First-principles data

Ge1 N4 Sn2(010) surface [P21/m], 8.3 Å film / DFT-PBEsol / electron affinity: 5.6 eV
zinc-blende InSb [F-43m], (110) surface, 11.7 Å film / PBE+D3 / electron affinity: 4.0 eV; vs observed: electron affinity 4.59 eV (single crystal, (110) face, photoelectric threshold minus gap)
cubic strontium fluoride(111) surface [Fm-3m], 6.7 Å film / PBE+D4 / electron affinity: 1.3 eV
magnesium metatitanate, sheet / WC / electron affinity: 1.7 eV
chalcopyrite Ga2PAs(110) surface [I-42d], 17.7 Å film / DFT-r2SCAN / electron affinity: 4.1 eV
HZO(010) surface [Pmmn], 7.1 Å film / LAK / electron affinity: 2.1 eV
beryllium fluoride(10-11) surface [P6222], 6.6 Å film / DFT-PBEsol / electron affinity: 2.6 eV
Ge1 Hf2 O6 Sn1, sheet / DFT-PBEsol (remark: doubtful) / electron affinity: 2.8 eV
cotunnite (PbCl2) [Pnma], (010) surface, 9.0 Å film / DFT (LDA) / electron affinity: 3.6 eV
cadmoselite (cadmium selenide), (10-10) facet, 11.1 Å film / HSEsol / electron affinity: 4.2 eV; vs observed: CdSe (hexagonal, P63mc): electron affinity 4.95 eV
GaAl2Sb3 [P3m1], (11-20) surface, 4.4 Å film / DFT (LDA) / electron affinity: 3.8 eV
palladium selenite [P21/m], sheet, 2 layers / optB88-vdW / electron affinity: 4.4 eV
Sb3GaSeS3Te2, sheet / DFT-PBEsol (remark: doubtful) / electron affinity: 4.6 eV
H2 O2 Zn1, sheet / DFT-r2SCAN / electron affinity: 1.2 eV
S1 Se2 Zn3(100) surface [Cmc21], 5.9 Å film / DFT-r2SCAN / electron affinity: 3.4 eV
Ga1 In3 Se2 Te2(100) surface [C2], 4.1 Å film / DFT (LDA) / electron affinity: 4.1 eV
MoSSe, As substituting for S in a sheet, 25% As / DFT-HSE06 (remark: doubtful) / electron affinity: 5.4 eV
Cl2 Cs1 Rb1(10-10) surface [P-3m1], 12.0 Å film / DFT-PBEsol / electron affinity: 1.7 eV
zirconium triselenide [P21/m], sheet, 1 layer / PBE+D3(BJ) / electron affinity: 4.9 eV
Al1 In1 N6 Sc4(010) surface [C2/m], 9.4 Å film / DFT-PBE / electron affinity: 2.6 eV
B1 scandium mononitride(001) surface, 6.7 Å film / DFT-PBEsol / electron affinity: 3.5 eV
diamond-cubic germanium(001) surface, 17.3 Å film, hydrogen-capped / LAK / electron affinity: 3.6 eV
Al1 As2 B1(11-20) surface [R3m], 9.3 Å film / DFT-PBE / electron affinity: 4.5 eV
Sn2CGe [R3m], (11-20) surface, 3.9 Å film / DFT (LDA) / electron affinity: 4.3 eV